Li₃Cd (110) surface [Fm-3m], 7.0 Å film by GGA-PBE => near-Fermi-level density of states (DOS, window half-width ≈ 0.2 eV) 0.580 states/eV per atom
Sc₆Al₃InN₁₀ [Amm2] by r²SCAN (remark: doubtful) => harmonic average of the effective mass of holes over crystal directions 0.494 m_e
ordered W₀.₅Mo₀.₅Si₂ [Fddd], vanadium-for-molybdenum substitution, 1 in 4 by vdW-DF-cx (remark: doubtful: it includes the strain energy of another functional's geometry) => ΔE_sub 0.06 eV
W6Mo [R-3], (11-20) surface, 6.0 Å film by GGA-PBE => mean nearest-neighbour (NN) spacing 2.612 angstrom, distance between the top and bottom atomic planes of the slab 4.799 angstrom, smallest interatomic separation 2.577 angstrom